Computed values

* clean TiN(100), WCl5 adsorbed on a full inhibitor layer of acetylacetone (enol) (bound by Hacac → C5H7O2* + ½ H2; 3.4 per nm²), less one molecule per cell,, 1.78 nm² supercell, gas pressure 10 Pa: transition-state theory on optB88-vdW//r2SCAN+rVV10 (remark: not checked against measurements; with estimated vibrations) common logarithm of the fraction of sites occupied by the intact molecule at equilibrium at 400 °C, disregarding reactions 0.0
* the gas-phase dissociative electron attachment e⁻ + SO2F → SOF + O⁻: ωB97M-V//ωB97X-D3(BJ) (remark: not checked against measurements) 0 K thermochemical threshold energy 2.12 eV